Computed values

We ran a collision-limit estimate on r²SCAN-D4//PBE0-D3(BJ) on the gas-phase reaction BiMe2(SMe) → BiMe2 + SMe (remark: not checked against measurements) and found that its log10 of the upper-bound first-order rate constant (s⁻¹) in the high-pressure limit at 200 °C is -5.5, its log10 of the upper-bound first-order rate constant (s⁻¹) in the high-pressure limit at 300 °C is -1.4 and its log10 of the upper-bound first-order rate constant (s⁻¹) in the high-pressure limit at 400 °C is 1.5. We ran a collision-limit estimate on PBE0-D3(BJ) on the gas-phase reaction MoBr5 → MoBr4 + Br (remark: not checked against measurements) and found that its log10 of the upper-bound first-order rate constant (s⁻¹) in the high-pressure limit at 200 °C is 2.5, its log10 of the upper-bound first-order rate constant (s⁻¹) in the high-pressure limit at 300 °C is 4.8 and its log10 of the upper-bound first-order rate constant (s⁻¹) in the high-pressure limit at 400 °C is 6.3.